Computed values

Compound  Case  Theory  Remark  Change in the vacuum level difference across the slab relative to the undoped slab (positively polarised face minus negatively polarised face) [eV]
substrate-free HfO<sub>2</sub> film with a thickness of 6 cation layers, cut parallel to the (001) plane of the polar Pca21 crystal  polar axis c, 1×2 cell, with 2 × (OH⁻ added on the positive face and H⁺ added on the negative face), doped with 1 La for Hf and 1 interstitial H per 52 Å² cell, dopants in the middle layers  r²SCAN on r²SCAN+rVV10 geometries  not checked against measurements; sensitive to the arrangement of H; its sign can depend on which middle layer the dopants took  -1.16
a free-standing (001) film of 6 cation layers cut from polar orthorhombic (Pca21) HfO2  polar axis c, 1×2 cell, with 2 × (OH⁻ added on the positive face and H⁺ added on the negative face), doped with 1 Al for Hf and 1 F for O per 52 Å² cell, dopants in the outermost cation layer at the polarization's positive face  r²SCAN on r²SCAN+rVV10 geometries  not checked against measurements; sensitive to the arrangement of H  -0.10